Computed values

compound, symmetry, system, functional, remark, result
ScCu4Sn, No. 216, -, optB88-vdW, -, energy of formation -0.2 eV/atom
Ga5P4As, No. 44, -, GFN1-xTB (tight binding), -, shear modulus (Hill average) 37.03 GPa; Young's modulus (Hill average) 93.71 GPa; Poisson's ratio (Hill average) 0.265; Vickers hardness (empirical estimate) 5.592 GPa; longitudinal speed of sound in a polycrystal 5.387 km/s; transverse speed of sound in a polycrystal 3.045 km/s
AsGaO2S, No. 99, -, MACE-MPA-0 (machine-learned potential), -, lowest optical phonon at the zone centre (negative if imaginary) -194.2 cm⁻¹
Ag2LaYSe4, No. 10, -, PBEsol, -, shear modulus (Hill average) 17.99 GPa; Young's modulus (Hill average) 49.42 GPa; Poisson's ratio (Hill average) 0.374; longitudinal speed of sound in a polycrystal 3.671 km/s; transverse speed of sound in a polycrystal 1.649 km/s
RaCd2Sb2, No. 164, lattice fixed to that of RaCd2As2, r2SCAN, -, lowest optical phonon at the zone centre (negative if imaginary) 47.08 cm⁻¹
PtAl3, P63/mmc, -, EAM (force field), -, volume 17 Å³/atom
Hf3ZrRh2, No. 123, -, PET-MAD-S 1.6 (machine-learned potential), -, elastic constant C44 48.84 GPa; Poisson's ratio (Hill average) 0.353; longitudinal speed of sound in a polycrystal 3.687 km/s; transverse speed of sound in a polycrystal 1.758 km/s; elastic Debye temperature 220.4 K
Pb2C, I-4m2, -, LDA, without LO-TO splitting, top optical phonon 563 cm-1
Hf3RuIn2, No. 123, -, r2SCAN, -, volume 20 Å³/atom
Ag2SnGeBr6, No. 146, -, HSE06, -, calculated smallest direct gap 3.664 eV
MgBiO3, No. 148, -, r2SCAN+D4, -, calculated smallest direct gap 1.519 eV
Au2MgZnAs2, No. 115, -, rev-vdW-DF2, -, volume 20 Å³/atom
Mg2Mn2SiGe, Imma, -, r2SCAN, not the ground state, mean distance from Ge to its 4 nearest neighbours 2.550 Å
Mg2ZnCd2S2Te3, No. 8, -, LDA, doubtful: it includes the strain energy of another functional's geometry, energy of mixing from Mg2Cd3S2Te3 and Mg2Zn3S2Te3 in the Imm2 structure 5.324 meV/atom
Cs2SnZn2Te4, No. 12, -, r2SCAN, -, energy of formation -0.8 eV/atom
ZrTiAu, No. 107, -, PET-OMat-S (machine-learned potential), -, lowest optical phonon at the zone centre (negative if imaginary) 104.8 cm⁻¹